Computed values

When B19 TiAu (Pmma) is calculated with DFT-PBEsol, the formation enthalpy is -0.4 eV per atom.
When LaNiRuGe₂ (I-4m2) is calculated with DFT-HSE06 (remark: doubtful: it includes the strain energy of another functional's geometry), the formation enthalpy is -0.7 eV per atom.
When Ag3In (Pmmn) is calculated with PET-OMat-S (machine-learned potential), the formation enthalpy is -0.1 eV per atom.
We ran r²SCAN+rVV10 on Ta₃ReSe₈ (Imm2) and found that its formation enthalpy is -0.8 eV per atom.
We ran DFT (LDA) on Zr2MoGe2 (P4/mbm) (remark: doubtful: it includes the strain energy of another functional's geometry) and found that its formation enthalpy is -0.7 eV per atom.
When Zr₂PdPt₃Si₄ (C222) is calculated with DFT-PBEsol, the formation enthalpy is -0.9 eV per atom.
We ran PET-OMat-S (machine-learned potential) on V₆CrOs₃Ru₂ (Immm) and found that its formation enthalpy is -0.3 eV per atom.
When FeCoPt₆ (Fm-3m) is calculated with r²SCAN+rVV10, the formation enthalpy is -0.2 eV per atom.